optB88-vdW predicts that Sc6Ni2PdZn3 (Cmmm) (remark: doubtful: it includes the strain energy of another functional's geometry) has an E_mix (ref. Sc2NiZn and Sc2PdZn, both P4/mmm) of 6.063 meV per atom.